Y$_{3}$Sb$_{2}$Te, (10-10)-oriented slab, around 11 Å thick, {211} surface in the parent cubic setting, substitutional Lu on the outermost Y sites
functional: HSE06
work function: 4.2 eV

hexagonal La2O3 (P-3m1), (10-11) surface, 8.9 Å film
functional: HISS+SOC
ionization potential: 3.3 eV

(110)-oriented monoclinic Hf$_{4}$NO surface (P2$_{1}$/c), film thickness 9.3 Å
functional: PBEsol
density of states within about 0.2 eV of the Fermi level: 0.744 states/eV per atom

Ba3Pd4Zn4 (I-43m)
functional: r²SCAN+SOC
density of states within about 0.4 eV of the Fermi level: 0.532 states/eV per atom